{"formula": "TiN(100), bare before modification, with each of 5.6 N per nm² replaced by 2 O", "case": "0.71 nm² cell", "xc": "r2SCAN+rVV10", "remark": "a rebuilt layer, which a real surface needn't reach; from a provisional projection", "mean ICOHP for O-Ti pairs where the added O binds to 2 Ti [eV]": -5.88, "avg. O-Ti bond order from ICOBI, added O on 2 Ti": 0.97}